DFT results

Compound & Case & Method & Remark & Nuclear quadrupole coupling constant C_Q of ⁷¹Ga [MHz] & Quadrupolar asymmetry parameter η_Q \\
\hline
a-InGaZnO4 (cooling rate 270 K/ps) & Ga atom (neighbours O at 1.82, 1.84, 1.86, 2.02 and 2.24 Å; nearest metal Zn at 2.99 Å; 2.67 Å from the defect) at interstitial H (charge +1; as a hydroxyl; nearest metals Zn at 2.6 Å, Ga at 2.7 Å, In at 2.7 Å, Zn at 2.7 Å and Zn at 2.8 Å) & LAK on r2SCAN geometries & such values missed their lab check; a learned potential made the glass & -28.6 & 0.73 \\